According to r2SCAN, an O atom (bonded to 1 In, 1 Ga and 1 Zn; to 1 In, 1 Ga and 2 Zn without the defect; 3.78 Å from the defect) at interstitial H (charge -1; as a hydroxyl; nearest metals Ga at 2.5 Å, Ga at 2.6 Å, Zn at 2.6 Å, Ga at 2.8 Å and Zn at 2.9 Å) in a-InGaZnO₄ (cooling rate 270 K/ps) (remark: such values missed their lab check; a learned potential made the glass; it may ionize in a larger cell; metals trap two of the electrons, and in HSE06 such forms are almost never as stable as charge +1) has a nuclear quadrupole coupling constant C_Q of ¹⁷O of 3.54 MHz and a quadrupole asymmetry parameter η of 0.51.